First-principles data

compound, space group, system, theory, remark, result
Ta3W3Mo intermetallic, No. 8, -, r2SCAN+SOC, -, density of states within about 0.4 eV of the Fermi energy 0.631 states/eV per atom
Pd5AuAl6 intermetallic, No. 10, -, HSE06, -, density of states within about 0.4 eV of the Fermi energy 0.242 states/eV per atom
Cu8Si3Ge, No. 107, -, HSE06, -, density of states within about 0.4 eV of the Fermi energy 0.248 states/eV per atom
silver arsenide (Ag8As), No. 139, -, PBEsol, -, density of states within about 0.4 eV of the Fermi energy 0.302 states/eV per atom
D022 Pt3V, No. 139, "Zr dopant on a Pt site (Zr_Pt) (site 2 of 2), 1 in 27", r2SCAN+D3(BJ)-ATM, -, density of states within about 0.4 eV of the Fermi energy 0.771 states/eV per atom; spin polarisation near the Fermi level 41.55 %; M_tot per cell 10.67 μ_B; maximum local spin moment 1.548 μ_B
Ag12Ga3Sn intermetallic, No. 123, "Si dopant on a Ga site (SiGa) (site 2 of 2), 1 in 6", LDA, "doubtful: the k-mesh, or the interpolation on it, may be too coarse", density of states within about 0.4 eV of the Fermi energy 0.343 states/eV per atom
2H-NbS2, No. 194, "Rh dopant on a Nb site (RhNb), 1 in 8", HSE06+D3(BJ), -, density of states within about 0.4 eV of the Fermi energy 0.304 states/eV per atom
GeBiSbTe4, P2, "neutral Bi-on-Te antisite (next to 1 Bi, 1 Ge and 2 Sb), 28-atom cell", PBEsol, -, density of states within about 0.4 eV of the Fermi energy 0.312 states/eV per atom